DFT results

compound & space group & system & theory & result \\
\hline
NiAl3 & C2/m & (010) surface, no spin & r2SCAN & work function φ 4.54 eV \\
SrCaO$_4$ & R-3, rhombohedral & - & r2SCAN & net magnetic moment μ 0.00 μ_B/atom \\
Ta$_3$S$_4$ & P6$_3$/m, hexagonal & - & r2SCAN & E$_{form}$ -1.15 eV per atom \\
TlAgZn2Se4 & I-42m & - & HSE06 & calculated band gap E$_g$ 0.87 eV \\